vdW-DF-C09 run on LiCo3O6 (lithium cobalt oxide) [#12], under biaxial strain of +1% in the (001) plane finished: largest spin moment on one atom = 0.537 μB, energy relative to the unstrained cell = 2.525 meV/atom, mean in-plane stress, positive in tension = 3.943 GPa
PBEsol run on FeSi (iron monosilicide) [#198], at the lattice parameters of RuSi finished: lowest optical phonon at the zone centre (negative if imaginary) = 158.4 cm⁻¹